r2SCAN + SOC run on Bi2Ge3Te6 (R-3m, #166) (remark: The undoped crystal's own electrons and holes change the coefficient by 10 μV/K or more up to 10¹⁸ per cm³ at 300 K, up to 10²⁰ at 600 K and up to 10²⁰ at 900 K, and the second set's often at heavier doping and lower temperature too. Those values hang on the gap, and on giving electrons and holes the same relaxation time. r2SCAN usually makes a gap too narrow. HSE06 gives these bands a gap of 0.19 eV) finished: intrinsic electrical conductivity in the c direction divided by the relaxation time at 300 K = 0.084 ×10¹⁸ per Ω m s, intrinsic electrical conductivity in the c direction divided by the relaxation time at 600 K = 0.97 ×10¹⁸ per Ω m s, intrinsic electrical conductivity in the c direction divided by the relaxation time at 900 K = 2.5 ×10¹⁸ per Ω m s
HSE06 + SOC run on sulvanite Cu3VS4 (P-43m) finished: σ/τ at zero doping and T = 900 K = 6.5e-05 ×10¹⁸ per Ω m s
r2SCAN + SOC run on SrMg5Sb4 (P-3m1, #164) (remark: The undoped crystal's own electrons and holes change the coefficient by 10 μV/K or more up to 10¹⁸ per cm³ at 600 K and up to 10¹⁹ at 900 K, and the second set's often at heavier doping and lower temperature too. Those values hang on the gap, and on giving electrons and holes the same relaxation time. r2SCAN usually makes a gap too narrow. HSE06 gives these bands a gap of 0.71 eV) finished: intrinsic a-axis conductivity per unit relaxation time (σ_a/τ) at T = 300 K = 5.9e-06 ×10¹⁸ per Ω m s, intrinsic electrical conductivity in the c direction divided by the relaxation time at 300 K = 8e-06 ×10¹⁸ per Ω m s
HSE06 + SOC run on AgIn5Se8 (P-42m, #111) finished: σ/τ at zero doping and T = 600 K = 0.00010 ×10¹⁸ per Ω m s
HSE06 + SOC run on NbO2I (Pnma, #62) finished: intrinsic a-axis conductivity per unit relaxation time (σ_a/τ) at T = 900 K = 3.2e-05 ×10¹⁸ per Ω m s
HSE06 + SOC run on Sb8Te9 (R-3m, #166) finished: intrinsic a-axis conductivity per unit relaxation time (σ_a/τ) at T = 900 K = 8.0 ×10¹⁸ per Ω m s, intrinsic electrical conductivity in the c direction divided by the relaxation time at 300 K = 0.54 ×10¹⁸ per Ω m s, intrinsic electrical conductivity in the c direction divided by the relaxation time at 600 K = 0.65 ×10¹⁸ per Ω m s
HSE06 + SOC run on WMo2Se6 (P3m1, #156) finished: intrinsic a-axis conductivity per unit relaxation time (σ_a/τ) at T = 600 K = 3.6e-05 ×10¹⁸ per Ω m s, intrinsic electrical conductivity in the c direction divided by the relaxation time at 600 K = 5.7e-06 ×10¹⁸ per Ω m s, intrinsic electrical conductivity in the c direction divided by the relaxation time at 900 K = 0.00057 ×10¹⁸ per Ω m s
r2SCAN + SOC run on Sr4Cu2O7 (P2_1/c, #14) (remark: The undoped crystal's own electrons and holes change the coefficient by 10 μV/K or more up to 10¹⁹ per cm³ at 900 K, and the second set's often at heavier doping and lower temperature too. Those values hang on the gap, and on giving electrons and holes the same relaxation time. r2SCAN usually makes a gap too narrow) finished: σ/τ at zero doping and T = 900 K = 0.012 ×10¹⁸ per Ω m s